[harmonic transition-state theory on RPBE//rev-vdW-DF2] the reaction AlBr3* → AlBr2* + Br* on W(110): base-10 logarithm of the reactive sticking coefficient at 300 °C = 0.0
[r²SCAN+rVV10 on rescaled rev-vdW-DF2 geometries] interstitially dissolved H in the subsurface region of IrAl(110) terminated by Al and Ir, the most weakly bound atom of an adsorbed layer of 9.8 H atoms/nm² (5 per cell), with the others left on the surface, most stable site 2.15 to 4.3 Å deep (remark: the same calculation in rev-vdW-DF2 missed its lab check on pure metals): ΔE relative to on-surface H = 1.93 eV